First-principles data

| formula | space group | system | functional | remark | substitution energy E$_{sub}$ [eV] |
|---|---|---|---|---|---|
| kyanite (Al$_{2}$SiO$_{5}$) | - | Ge$_{\mathrm{Si}}$ (site 2 of 2), 1 out of 4 | r²SCAN | doubtful | 3.69 |
| B3Al4NAs6 | Cm | In substituting for B (site 1 of 3), 1 in 9 | r²SCAN | doubtful: it includes the strain energy of another functional's geometry | -0.90 |